clean (10-10)-oriented AlN surface, surface Al atom (bonded to 3 N, and to C of the adsorbate; 0.1 Å above the adsorbate-free surface's top heavy atom; one of 2 alike) beside reacted GaMe3 (split into CH3Ga (on Al and N) and 2 × CH3 (on Al)), adsorbate coverage of 1.08 per nm²; HSE06 ΔSCF on r2SCAN+rVV10 geometries (remark: its lab check passed, but had no case like this; other products may be lower); core-level Al 2p3/2 binding-energy shift (relative to the substrate's own line) -0.02 eV
amorphous InGaZnO_x (In/Ga/Zn molar ratio 3/1/1), O atom (bonded to 2 In, 1 Ga and 1 Zn at 1.91 to 2.24 Å) (the lower in coupling of 2 such), pristine, quenched model 1; r2SCAN with semicore states (remark: such values missed their lab check; a learned potential made the glass; the sign means little, as η is near 1); quadrupole coupling C_Q of ¹⁷O -1.91 MHz
H2 adsorbed on chlorinated rutile TiO2(110), with 2.6 terminal Cl and 2.6 bridging Cl per nm², coverage 0.87 per nm², intact; RPBE-D3//r2SCAN+rVV10 (remark: not checked against measurements; depends on the slab's thickness); adsorption energy (negative if bound) -0.17 eV
SiI₂* → SiI* + I* on the Si-terminated NbSi₂(10-12) surface; RPBE//rev-vdW-DF2; energy of the transition state relative to the gas-phase reactant -1.41 eV